Compound; Symmetry; Theory; Result
Ag₂K₂S₄Th; C2/m, no. 12; r2SCAN+rVV10; "conduction-band effective mass along b 0.59 m_e; electron effective mass at 17° from the c axis 0.62 m_e; electron effective mass m* along a direction tilted 17° from the reciprocal axis a* 1.7 m_e"
CdCl₃Tl; Pnma, no. 62; r2SCAN+rVV10; "conduction-band effective mass along b 0.37 m_e; electron effective mass along [100] 0.65 m_e; electron effective mass along c 10 m_e"
AlF₃; P4/nmm, no. 129; DFT (r2SCAN); "in-plane (ab) electron effective mass 0.57 m_e; electron effective mass along c 0.58 m_e"
Li2TlInTe4; I-4; r2SCAN+rVV10; "in-plane (ab) electron effective mass 0.39 m_e; electron effective mass along c 0.79 m_e"